diamond-cubic Ge (Fd-3m), As on Ge's site next to interstitial O, at the measured lattice, charge +1 by r2SCAN (remark: such values missed their lab check; one k-point can split like atoms by about 0.3 eV) → Ge 2p binding energy shift relative to defect-free bulk in the initial-state approximation (single atom 1.6 Å from the defect centre) 0.38 eV, Ge 2p binding energy shift relative to defect-free bulk in the initial-state approximation (single atom 2.7 Å from the defect centre) 0.63 eV, Ge 2p binding energy shift relative to defect-free bulk in the initial-state approximation (single atom 2.9 Å from the defect centre) 0.61 eV, Ge 2p binding energy shift relative to defect-free bulk in the initial-state approximation (single atom 3.2 Å from the defect centre) -0.01 eV, Ge 2p binding energy shift relative to defect-free bulk in the initial-state approximation (single atom 3.5 Å from the defect centre) 0.14 eV, germanium 2p initial-state core-level shift (CLS) in binding energy with respect to the pristine crystal, for the one atom with the lower value among 2 inequivalent types 3.6 Å from the center of the defect 0.20 eV
rutile germanium dioxide (P4_2/mnm), N_O-H_i complex, q = 0 by r2SCAN (remark: such values missed their lab check) → Ge 2p binding energy shift relative to defect-free bulk in the initial-state approximation (single atom 2.0 Å from the defect centre) -0.13 eV, Ge 2p binding-energy shift from the defect-free crystal in the initial-state approximation (average of 2 atoms 2.1 Å from the defect center) -0.13 eV, O 1s binding-energy shift from the defect-free crystal in the initial-state approximation (average of 2 atoms 2.3 Å from the defect center) -0.09 eV, O 1s binding-energy shift from the defect-free crystal in the initial-state approximation (average of 2 atoms 2.4 Å from the defect center) -0.11 eV, O 1s binding energy shift relative to defect-free bulk in the initial-state approximation (single atom 2.5 Å from the defect centre) 0.14 eV, O 1s binding energy shift relative to defect-free bulk in the initial-state approximation (single atom 2.6 Å from the defect centre) -0.13 eV
zinc-blende Si0.5Ge0.5 (F-43m), P_Ge-F_i complex, chemically ordered alloy, defect charge 0 by r2SCAN (remark: such values missed their lab check; one k-point can split like atoms by about 0.3 eV) → Ge 2p binding-energy shift from the defect-free crystal in the initial-state approximation (average of 3 atoms 2.5 Å from the defect center) -0.19 eV, Ge 2p binding energy shift relative to defect-free bulk in the initial-state approximation (single atom 4.5 Å from the defect centre) 0.09 eV, Ge 2p binding-energy shift from the defect-free crystal in the initial-state approximation (average of 3 atoms 4.7 Å from the defect center) -0.11 eV, Ge 2p binding energy shift relative to defect-free bulk in the initial-state approximation (single atom 6.1 Å from the defect centre) -0.14 eV